a single Al adatom on two layers of pseudomorphic Al on Ru(0001)
functional: r2SCAN+rVV10
remark: the added element's arrangement is assumed
distance to the nearest Al atom (at the easiest hop's saddle): 2.70 Å
height above the clean surface's outermost atom (at the easiest hop's saddle): 2.20 Å
magnitude of its Hirshfeld spin moment (at the easiest hop's saddle): 0.00 μB

lone Cl ad-atom on Al(111)
functional: r2SCAN+rVV10
distance to the nearest Al atom (at its lowest site): 2.19 Å
height above the clean surface's outermost atom (at its lowest site): 2.53 Å
magnitude of its Hirshfeld spin moment (at its lowest site): 0.00 μB